Calculated properties

Formula	Space group	Case	Theory	Remark	Result
monoclinic HfZrO4	Pc	defect pair of a nitrogen atom occupying an oxygen lattice site and an oxygen vacancy, polar orthorhombic phase, Hf and Zr in alternate (001) planes, charge 0, spin 1/2, on the O site with 1 Hf and 2 Zr at a mean 2.11 Å and the O site with 2 Hf and 2 Zr at a mean 2.19 Å, about C1 symmetry, nucleus: Hf with 5 O at 2.08 to 2.19 Å and 1 N at 2.13 Å, 3.93 Å from the atom with the most spin	HSE	-	site spin magnetisation (Voronoi-cell integration) 0.157 electrons; local s-channel spin population (PAW-sphere projection) 0.002 electrons; l = 1 component of the spin population in the atom's PAW sphere 0.004 electrons; d contribution to the site's PAW-sphere spin magnetisation 0.059 electrons
the gas-phase reaction Mo(OEt)4 → Mo(OH)(OEt)3 + C2H4	-	-	ωB97M(2)//PBE0-D3(BJ)	not checked against measurements; a ground state's spin is unsure	reaction enthalpy at 298 K 66.8 kJ mol⁻¹
exchange reaction RuCl4(g) + BH3(g) → RuHCl3(g) + BH2Cl(g)	-	-	CCSD(T)//ωB97X-D3(BJ)	not checked against measurements; a ground state's spin is unsure; its basis overbinds saddles with such heavy atoms, so the barrier is probably too low	298 K enthalpy of the transition structure for elementary step 2 of 2 on the singlet PES relative to infinitely separated reactants -104.8 kJ mol⁻¹
gaseous SiH(NH2)	-	name: amidohydridosilicon	ωB97M-V//ωB97X-D3(BJ)	not checked against measurements; more diffuse functions might bind the anion more; the ion is at best metastable	AEA -0.16 eV; first VDE of the corresponding monoanion 0.06 eV
In substituting for one Cu atom at a depth of 3.7 Å in Cu(110)	-	-	RPBE on rescaled rev-vdW-DF2 geometries	the same calculation in rev-vdW-DF2 missed its lab check on pure metals	energy change on replacing one copper atom with indium drawn from gaseous InH3 less 3/2 H2, the removed atom going to solid copper -1.33 eV
zinc-blende GeSi	F-43m	interstitial B, ordered model, charge +1, no free-carrier scattering, 1e20 defects/cm³	PBEsol (partly with r2SCAN force constants) + T-matrix and Boltzmann transport	the same calculation in r2SCAN missed its lab check on dopants that give free carriers; from a small supercell, whose images affect the defect strongly; the real, disordered material conducts heat much less well	average rate of phonon scattering by defects at 0.5 THz 0.0026 ns⁻¹; average rate of phonon scattering by defects at 1 THz 0.062 ns⁻¹; average rate of phonon scattering by defects at 1.5 THz 0.52 ns⁻¹; average rate of phonon scattering by defects at 2 THz 5.1 ns⁻¹; average rate of phonon scattering by defects at 3 THz 62 ns⁻¹; average rate of phonon scattering by defects at 4 THz 86 ns⁻¹
the reaction NH* → H* + N* on Ir(111) precovered with 5.8 NH per nm²	-	1.03 nm² cell	r2SCAN+rVV10//rev-vdW-DF2	the same calculation in rev-vdW-DF2 missed its lab check on clean surfaces' barriers; the layer rearranges into a higher form than its reference, and a lower one may exist	ETS − EIS, with the adsorbed reactant as initial state 0.98 eV; Ea,rev (from separately adsorbed products) 1.02 eV; coverage-induced shift of the transition-state energy from its clean-surface value, both relative to the gas phase 0.64 eV
gaseous HfH2F	-	name: fluorodihydridohafnium	ωB97X-D3(BJ)	a structure keeps a stray imaginary mode	central atom–ligand distance d(Hf–H) 1.879 Å; R_Hf–F 1.901 Å; θ_F-Hf-H 119 degrees; θ(H–Hf–H) 121 degrees